HISS run on rhombohedral PdNiF6 (11-20) surface (R-3, #148), 4.9 Å thick film finished: largest local spin magnetic moment μ_spin = 1.781 μB
r2SCAN+D3(BJ) run on monoclinic Zr3S3Se2Te (Cm, #8) finished: calculated VBM–CBM gap = 0.21 eV
SCAN+rVV10 run on tetragonal Ta3W4Cr (P4/mmm, #123), point defect Mo_W (14-fold site), substituted fraction x = 1/16 finished: DOS within ~0.4 eV of EF = 0.534 states/eV per atom
DFT (PBEsol) run on Au2InSn (R3m), (11-20) surface, 7.9 Å film finished: calculated VBM–CBM gap = 0.00 eV